First-principles data

## AcAgO<sub>2</sub> (R-3m)
r2SCANh results
calculated direct gap E<sub>g</sub>^dir: 3.96 eV
calculated energy gap including spin-orbit interaction: 3.51 eV
crystallographic density D<sub>x</sub>: 7.20 g/cc
energy relative to the most stable decomposition products: 22 meV/atom

## MoCl<sub>3</sub> (Pmmn)
r2SCAN results
magnetic moment per atom: 0.00 μ_B/atom

## LuFe<sub>4</sub>Ga<sub>8</sub> (I4/mmm)
r2SCAN results
remark: the magnetic order is undecided
magnetic moment per atom: 0.66 μ_B/atom

## Rb<sub>2</sub>CrF<sub>4</sub> (P4/mmm)
HSE06 results
E<sub>f</sub>: -2.83 eV/atom